Q: What does rev-vdW-DF2 give for HfSSe in P3m1 (-1.5% biaxial strain in the (0001) plane) (remark: without LO-TO splitting)?
A: The highest-frequency Γ mode without LO–TO splitting is 303 cm⁻¹.

Task: estimate the DFT-PBEsol result for monoclinic Cd₃HgTe₅Zn in Cm, #8 (remark: without LO-TO splitting).
Answer: highest-frequency Γ mode without LO–TO splitting 174 cm⁻¹

Task: estimate the DFT-PBEsol result for α-CoNaO₂ (-1.5% uniaxial deformation along [0001]).
Answer: calculated minimum direct energy gap 0.937 eV

Task: estimate the MACE-MPA-0+D3(BJ) (machine-learned potential) result for Cu2InGaO4 in P-3m1.
Answer: atomic volume 13 Å^3/atom

Q: What does AM05 give for HfZrGe2O8 in C2/m?
A: The m_h* (harmonic average over directions) is 1.742 mₑ.

Task: estimate the DFT-HSE06 result for a two-dimensional (2D) nanosheet of GeTe.
Answer: E_vac − E_CBM 3.3 eV

Q: What does DFT-PBE give for RbInZr2O6 in I-42m (at 2 GPa)?
A: The volume strain ε_V is -1.325 %.

Task: estimate the DFT-PBE result for Lu2ScAlO6 in R-3 (R-3 order with 64% unlike pairs) (remark: doubtful: it includes the strain energy of another functional's geometry).
Answer: energy per atom referenced to the R-3-ordered phase with 73% unlike pairs 34.12 meV per atom